Ti6Pt7Al16 in #225, Pb replacing Al (Pb_Al) (13-fold site), 1 in 16
functional: HSE06
density of states within about 0.4 eV of the Fermi energy: 0.223 states/eV per atom

W2AgCuAl8 in #149, Ta replacing W (Ta_W) (next to 9 Al and 3 Cu), 1 in 6
functional: r²SCAN
density of states within about 0.4 eV of the Fermi energy: 0.488 states/eV per atom

Sc3Au3Zn2Sn in #38
functional: r2SCAN+D3(BJ)+SOC
density of states within about 0.4 eV of the Fermi energy: 0.409 states/eV per atom

Ni4PdSn in P-1
functional: GGA-PBEsol
density of states within about 0.4 eV of the Fermi energy: 1.401 states/eV per atom

Pt5AgSi in #123
functional: r²SCAN
density of states within about 0.4 eV of the Fermi energy: 0.681 states/eV per atom

Y2PdAu3Ga4 in #115
functional: HISS
density of states within about 0.4 eV of the Fermi energy: 0.365 states/eV per atom

MgV2O4 in R3m, Al substituting for Mg (4-fold site), 1 in 4
functional: GGA-PBEsol
density of states within about 0.4 eV of the Fermi energy: 0.510 states/eV per atom
spin polarization ratio near the Fermi energy: 70.21 %
net spin magnetic moment per cell: 16.91 Bohr magnetons
largest atomic spin magnetic moment: 1.738 Bohr magnetons

Mg15Rh3Cu2Hg in #12
functional: HSE06
density of states within about 0.4 eV of the Fermi energy: 0.359 states/eV per atom
formation energy referenced to the P4/mmm phases of Mg5RhCu and Mg5RhHg: 3.378 meV/atom